diamond cubic silicon, antimony at a substitutional site neighboring interstitial chlorine (Sb(Si)–Clᵢ), μ_tot(q = +1) = 1 μB, μ_tot(q = 0) = 0 μB, q = 0 in a metastable atomic configuration
functional: HISS + one-dimensional multiphonon theory with HSE06 coupling
remark: one charge is never the lowest (negative U); the pair isn't bound at some charges; one vibration describes it poorly; from an extrapolated curve; other routes probably dominate; near or past the s-wave limit, so it only shows fast capture; such values missed their lab check badly, and real capture can be far faster
direct non-radiative multiphonon capture cross-section for electrons at 300 K, defect initially in charge state +1: 5.4e-14 cm²

monoclinic hafnium oxide, interstitial carbon (Cᵢ), μ_tot(q = 0) = 0 μB, μ_tot(q = -1) = 1 μB, q = -1 in a metastable atomic configuration
functional: r2SCAN + one-dimensional multiphonon theory with HSE06 coupling
remark: a lower electronic state was found; one charge is never the lowest (negative U); from an extrapolated curve; such values missed their lab check badly, and real capture can be far faster
direct non-radiative multiphonon capture cross-section for electrons at 300 K, defect initially in charge state 0: 4.5e-17 cm²

4H-SiC (space group P63mc), interstitial Ni, net spin 2 μB at charge +2 and 1 μB at charge +1, in a metastable form at charge +1
functional: HISS + one-dimensional multiphonon theory with HSE06 coupling
remark: such values missed their lab check badly, and real capture can be far faster
direct multiphonon hole capture cross-section at 300 K, charge state +1: 5.1e-17 cm²

low quartz (silica), rhenium at the silicon position (ReSi), total magnetic moment 2 μB for q = +1 and 1 μB for q = 0
functional: r2SCAN + one-dimensional multiphonon theory with HSE06 coupling
remark: from an extrapolated curve; other routes probably dominate; such values missed their lab check badly, and real capture can be far faster
direct non-radiative multiphonon capture cross-section for electrons at 300 K, defect initially in charge state +1: 2.7e-19 cm²

monoclinic InGaZnO₄ (IGZO) (space group No. 10), zinc vacancy (VZn), ordered-cation model, N↑ − N↓ equivalent to 1 μB at q = -1 and 0 μB at q = -2
functional: HISS + one-dimensional multiphonon theory with HSE06 coupling
remark: one charge is never the lowest (negative U); such values missed their lab check badly, and real capture can be far faster
direct non-radiative multiphonon capture cross-section for electrons at 300 K, defect initially in charge state -1: 4.6e-19 cm²

beta-silicon nitride, yttrium at the silicon position (YSi), total magnetic moment 2 μB for q = +1 and 1 μB for q = 0
functional: HISS + one-dimensional multiphonon theory with HSE06 coupling
remark: it has rearranged away from the named sites; such values missed their lab check badly, and real capture can be far faster
direct multiphonon hole capture cross-section at 300 K, charge state 0: 1.1e-15 cm²

wurtzite gallium nitride (space group No. 186), cadmium at the gallium position (CdGa), total magnetic moment 1 μB for q = 0 and 0 μB for q = -1
functional: HISS + one-dimensional multiphonon theory with HSE06 coupling
remark: from an extrapolated curve; near or past the s-wave limit, so it only shows fast capture; such values missed their lab check badly, and real capture can be far faster
direct multiphonon hole capture cross-section at 300 K, charge state -1: 8.1e-13 cm²

α-alumina (space group No. 167), sulfur at the oxygen position (SO), μ_tot(q = +3) = 1 μB, μ_tot(q = +2) = 0 μB, q = +3 in a metastable atomic configuration
functional: DD-r2SCAN + one-dimensional multiphonon theory with HSE06 coupling
remark: one charge is never the lowest (negative U); the repulsion is overstated; depends on where the coupling is taken; such values missed their lab check badly, and real capture can be far faster
direct multiphonon hole capture cross-section at 300 K, charge state +2: 1.6e-19 cm²